Calculations on a Ga atom (bonded to 5 O at 1.87 to 2.25 Å) in Ga2O3 in the amorphous phase (melt-quench model no. 5, without defects) with r²SCAN (remark: such values missed their lab check; a learned potential made the glass) yield a ⁷¹Ga quadrupolar coupling constant C_Q of -15.3 MHz and a η (EFG) of 0.74.

Calculations on the gas-phase NbF5···SiCl(CH3)3 adduct formed prior to ligand exchange to NbClF4 and SiF(CH3)3 (multiplicity = 1) with ωB97M-V//ωB97X-D3(BJ) (remark: not checked against measurements) yield a relative enthalpy at 298 K (vs. separated reactants) of -42.7 kJ/mol.

With transition-state theory on r2SCAN+rVV10, we obtain for the reaction AsH3(g) → AsH2* + H* (dissociative adsorption) at two atoms of one trimer (bare As and bare As) on clean InAs(111)B-2×2 (1.92 nm² cell) (remark: this method missed its lab check on barriers) a log10(rate/s⁻¹) per free site from the gas at 1 Torr, 400 °C of -8.9, a log10(rate/s⁻¹) per free site from the gas at 1 Torr, 550 °C of -6.6, a log10(rate/s⁻¹) per free site from the gas at 1 Torr, 700 °C of -4.9, a log10 of the rate constant in s⁻¹ from the adsorbed state at 400 °C of -0.9 and a log10 of the rate constant in s⁻¹ from the adsorbed state at 550 °C of 1.6.

With r2SCAN ΔSCF, we obtain for Si on Hf's site next to W on Hf's site in HfZrO4 (Pc) (polar orthorhombic phase, Hf and Zr in alternate (001) planes, charge +2, atom: W with 7 O at 1.85 to 2.25 Å, part of the defect) (remark: such values missed their lab check, which had only other elements) a W 4f BE shift referenced to the tungsten-on-hafnium defect with charge +2 of -0.25 eV, an initial-state component of the W 4f XPS chemical shift, referenced to tungsten substituting for hafnium in the +2 charge state of -0.29 eV and a final-state relaxation contribution to the W 4f BE shift (reference: W on the Hf sublattice at charge +2) of 0.04 eV.

With optB88-vdW//rev-vdW-DF2, we obtain for the reaction HfCp2(NH)Cl2* → Hf(HCl)Cp2NCl* on Hf/N-terminated HfN(100) (remark: this method puts whole depositions too far uphill) a surface reaction energy ΔE, each adsorbate in its own cell of 2.67 eV.

With B2GP-PLYP-D3(BJ)//ωB97X-D3(BJ), we obtain for gaseous Cr(CO)2 (name: dicarbonylchromium) (remark: this method's mean absolute error is over its lab check's limit; a ground state's spin is unsure) an adiabatic electron affinity EA_ad of 0.73 eV.

With r2SCAN ΔSCF on r2SCAN+rVV10 geometries, we obtain for a C atom (in a molecule with no bond to the surface; bonded to 2 C and S) of intact adsorbed PhSH on hydroxylated alpha-phase Al2O3 (0001) with 15.3 × 10¹⁴ bridging OH groups per cm² (adsorbed at a surface density of 0.73 × 10¹⁴ per cm²) (remark: not checked against measurements) a core-level C 1s binding-energy shift (relative to C bonded to 2 C and S in gaseous PhSH) of -1.10 eV, an initial-state part of the C 1s shift (relative to C bonded to 2 C and S in gaseous PhSH) of -0.27 eV and a final-state (screening) part of the C 1s shift (relative to C bonded to 2 C and S in gaseous PhSH) of -0.83 eV.

With r2SCAN+rVV10, we obtain for Mg-substituted polar orthorhombic HfO2 with Mg on 6.25% of cation sites and 3.12% of the O sites vacant to compensate it (film orientation (001), biaxial strain -2%, one Hf30Mg2O62 SQS, switching path: uniform, via tetragonal) (remark: the tetragonal structure is distorted) a mean anion shift relative to the cation sublattice of 0.519 angstrom and an effective anion charge averaged over the switching path of -2.03 e.